Computed values

Task: estimate the LAK on r²SCAN geometries result for a Ga atom (bonded to 4 O; 3.50 Å from the defect) at interstitial H (charge -1; as H on metal; nearest metals Zn at 1.7 Å, In at 2.1 Å, Zn at 2.9 Å, In at 2.9 Å and Ga at 3.3 Å) in a-InGaZnO4 (low density, 4.75 g/cc) (remark: such values missed their lab check; a learned potential made the glass; usually not the lowest form at this charge).
Answer: ⁷¹Ga quadrupolar coupling constant C_Q 7.9 MHz